r2SCAN predicts that fcc Rh symmetric tilt Σ5 (210)/[001] GB with Cu solute (most stable solute configuration, Γ = 1/0.81 atoms/nm²) has a distance from the Cu solute to the nearest Rh atom of 2.37 Å, a Cu solute charge from Bader analysis of 0.19 e and a copper solute atomic volume from Voronoi analysis of 14.2 Å3.